DFT results

We ran CCSD(T)//ωB97X-D3(BJ) on electron-impact ion-pair formation of Fe⁺ and S⁻ from gas-phase FeS (remark: not checked against measurements; a ground state's spin is unsure) and found that its thermochemical reaction threshold ΔE(0 K) is 8.90 eV. When EtI adsorbed on bare Mo(110) (molecular adsorbate, areal density 0.89 nm⁻²) is calculated with vdW-DF2 (remark: the same calculation in r2SCAN+rVV10 missed its lab check; at best metastable, as a reacted form is lower in r2SCAN+rVV10), the adsorption energy, negative when adsorption is favourable is -0.87 eV. We ran PBE0-D3(BJ)//ωB97X-D3(BJ) on the gas-phase reaction Zr(N(CH3)2)4 + cyclo[NHSiH2NHSiH2] → Zr(NHSiH2NHSiH2N(CH3)2)(N(CH3)2)3 (second reactant: a molecular model of a silazane ring of two Si; surface modeled: silicon nitride) (remark: not checked against measurements; the new group bends back onto the metal, which a surface may not allow; a structure keeps a stray imaginary mode) and found that its 298 K reaction enthalpy is -130.3 kJ/mol. When pyridine adsorbed on bare cubic TaN(100), distorted (coverage 0.65 per nm², intact) is calculated with r²SCAN+rVV10 in VASP (remark: this method missed its lab check; the thin slab distorts; the surface is metastable, as it has a lower form), the adsorption energy, negative when adsorption is favourable is -2.53 eV. We ran optB88-vdW//rev-vdW-DF2 on the dissociation of adsorbed H2O into adsorbed OH and H on F-precovered Ir(111) (13.6 F atoms per nm²) (surface cell area 1.03 nm²) (remark: the same calculation in rev-vdW-DF2 missed its lab check on clean surfaces' barriers; any barrier to entering the layer is left out) and found that its TS energy vs. gas-phase reactant is -0.04 eV. We ran r²SCAN+rVV10 on substoichiometric polar Pca2_1 HfO2 with uncompensated oxygen vacancies occupying 3.12% of the O sublattice (Hf32O62 cell, film with (111) orientation at -2% equibiaxial strain) (remark: some Bader basins have no nucleus) and found that its Bader charge of Hf (average) is 2.65 e and its Bader charge of O (average) is -1.36 e. When the addition reaction WOCl4 + HCl → W(OH)Cl5 in the gas phase is calculated with ωB97X-D3(BJ), the 298 K reaction entropy at 1 bar is -131.4 J/(mol K) and the ZPE correction to ΔH_rxn is 11.3 kJ/mol. When the reaction 1/2 [NiCl2]2(g) + 5/2 SiH3N(CH3)2(g) → NiSi2(s) + 1/2 SiCl4(g) + 5/2 HN(CH3)2(g) + 5/2 H2(g) is calculated with ωB97M(2) with measured sublimation enthalpies and rev-vdW-DF2's formation energy of the solid (remark: the same calculation in ωB97M-V missed its lab check), the reaction enthalpy ΔH at T = 298 K is -2.50 eV. When (Ca, Ge)-codoped w-GaN with Ca on 25% and Ge on 25% of cation sites (cell and ions relaxed to zero stress, single Ga24Ca12Ge12N48 SQS cell) is calculated with r2SCAN meta-GGA (remark: the same calculation in r2SCAN+rVV10 missed its lab check), the ε∞ (E ⊥ c) is 5.68 and the electronic contribution-only relative permittivity ε∞,33, 3 ∥ c is 5.73. When a surface Ni atom (bonded to 4 Si, and to Cl of the adsorbate; 0.2 Å above the adsorbate-free surface's top heavy atom; one of 2 alike) beside intact adsorbed SiMeCl3 on bare NiSi(010), in the setting Pnma, whose b is the shortest axis (coverage 0.89 per nm²) is calculated with PBEsol ΔSCF on r²SCAN+rVV10 geometries (remark: its lab check passed, but had no case like this; the thin slab distorts; the surface is metastable, as it has a lower form; at best metastable, as a reacted form is lower), the Ni 2p3/2 relative binding energy (substrate line set to zero) is -0.84 eV. When an O atom (bonded to 3 In; to 4 In without the defect; 2.96 Å from the defect) at interstitial H (charge -1; as a hydroxyl; nearest metals Zn at 2.4 Å, Zn at 2.4 Å, In at 2.6 Å, In at 2.7 Å and In at 2.9 Å) in amorphous In-Ga-Zn oxide (In:Ga:Zn = 3:1:2) is calculated with r2SCAN meta-GGA (remark: not checked against measurements; a learned potential made the glass; the structure isn't a minimum in HSE06; it may ionize in a larger cell; metals trap two of the electrons, and in HSE06 such forms are almost never as stable as charge +1; includes a lasting rearrangement of the glass; without the cell's charged background, about 0.2 eV higher per unit of positive charge; with the core hole its sign may differ), the initial-state O 1s core-level shift (CLS) from the mean O binding energy in the defect-free film is -0.29 eV and the initial-state O 1s core-level binding energy shift relative to the same atom in the defect-free structure is -0.86 eV. We ran PBEsol + transition-state theory with r²SCAN vibrations on Pd2 Si1 (space group P-62m) (Si-rich by 0.2 at.%) (remark: the same calculation in r2SCAN missed its lab check on diffusion in compounds; the vibrations may not be converged with the k-points; a lower path may exist; the crystal distorts easily, so it may depend on the cell; may be far off, as the crystal is nearly unstable) and found that its common logarithm of the basal-plane net-transport diffusivity (not the tracer value) of silicon in cm²/s at 100 °C is -36.0, its common logarithm of the basal-plane net-transport diffusivity (not the tracer value) of silicon in cm²/s at 300 °C is -23.9 and its common logarithm of the basal-plane net-transport diffusivity (not the tracer value) of silicon in cm²/s at 400 °C is -20.6. We ran rev-vdW-DF2 on HI(ads) + O(ads) → OH(ads) + I(ads) on Si-terminated tetragonal MoSi2(112) (remark: the surface itself rearranges) and found that its r(I···H) of the scissile bond in the transition structure is 1.74 Å, its H-O bond length in the transition state (forming bond) is 1.53 Å, its absolute value of the transition-state imaginary frequency, frozen slab is 56 cm⁻¹, its net atomic Bader charges summed over the adsorbate in the transition state is -1.58 e and its ZPE difference between transition state and initial state is -0.02 eV. We ran RPBE//rev-vdW-DF2 on the reaction cyclo[CH2CH2CH2CH2CHCH]* → cyclo[CH2CH2CH2CHCHCH]* + H* on Si-terminated C49-TiSi2(021) (axes a < c < b) and found that its activation barrier relative to the adsorbed reactant is 1.23 eV and its TS energy vs. gas-phase reactant is 1.14 eV. We ran r2SCAN meta-GGA on Al1 Ni1 (space group Pm-3m) and found that its Bader charge of Al (on the site beside 8 Ni and 6 Al) is 1.86 e and its Bader charge of Ni (on the site beside 8 Al and 6 Ni) is -1.86 e. When the aqueous oxidation of the Si-C bond of SiF3-CH3 (a cluster model of a low-k organosilicate) by peracetic acid (extra explicit H2O: 3, etchant: 1 mol/L, reaction type: multistep oxidation) is calculated with r²SCAN-D4/SMD//B3LYP-D4 (remark: this method missed its lab check), the Gibbs free energy of activation ΔG‡ at 25 °C for the greatest climb from the reactants or any previously reached minimum is 76.5 kJ/mol and the log10(k_Eyring/s⁻¹) per bond at 25 °C with 1 mol/L etchant is -0.6.